Simulation summary

Na<sub>2</sub>Nb<sub>3</sub>B<sub>10</sub> (P6/mmm) / DFT-PBE / density: 4.70 g/cm³ / energy above competing phases: 8 meV/atom / cohesive energy: 6.16 eV/atom / states at Fermi level: 0.15 per eV per atom